At the r2SCAN ΔSCF on r2SCAN+rVV10 geometries level, a surface Al atom (bonded to 3 O, and to C of the adsorbate; 0.2 Å below the adsorbate-free surface's top heavy atom) beside reacted GaMe3 (split into C2H6Ga (on O) and CH3 (on Al)) on bare a-Al2O3 (coverage 0.90 per nm²) (remark: its lab check passed, but had no case like this; one small patch, and a learned potential made the glass; other products may be lower) shows a binding energy offset of the aluminum 2p3/2 photoemission peak from the substrate's own peak of -1.01 eV, an initial-state Al 2p3/2 chemical shift referenced to the substrate signal of -1.13 eV and a final-state (screening) contribution to the Al 2p3/2 binding energy shift from the substrate line of 0.12 eV.